{"formula": "Ti3C2N", "sg": "Immm", "xc": "RPA on RPBE's orbitals, for r2SCAN's lowest face", "surface formation energy calculated within the random-phase approximation (RPA) [J/m2]": 1.86}
{"formula": "B2 ScRu", "sg": "Pm-3m", "xc": "RPA on RPBE's orbitals, for r2SCAN's lowest face", "surface formation energy calculated within the random-phase approximation (RPA) [J/m2]": 2.19}
{"formula": "YTaC2", "sg": "R-3m", "xc": "RPA on RPBE's orbitals, for r2SCAN+rVV10's lowest face", "surface formation energy calculated within the random-phase approximation (RPA) [J/m2]": 1.56}
{"formula": "Ti3AlB4", "sg": "P-6m2", "xc": "RPA on RPBE's orbitals, for r2SCAN+rVV10's lowest face", "surface formation energy calculated within the random-phase approximation (RPA) [J/m2]": 2.32}
{"formula": "rocksalt thorium monoarsenide", "xc": "RPA on RPBE's orbitals, for r2SCAN's lowest face", "surface formation energy calculated within the random-phase approximation (RPA) [J/m2]": 1.03}
{"formula": "Mg2ZrCu", "sg": "I4/mmm", "xc": "RPA on RPBE's orbitals, for r2SCAN's lowest face", "surface formation energy calculated within the random-phase approximation (RPA) [J/m2]": 1.24}
{"formula": "SrPd", "sg": "Cmcm", "xc": "RPA on RPBE's orbitals, for r2SCAN's lowest face", "surface formation energy calculated within the random-phase approximation (RPA) [J/m2]": 0.55}
{"formula": "CdI2-type palladium ditelluride", "xc": "RPA on RPBE's orbitals, for r2SCAN+rVV10's lowest face", "surface formation energy calculated within the random-phase approximation (RPA) [J/m2]": 0.37}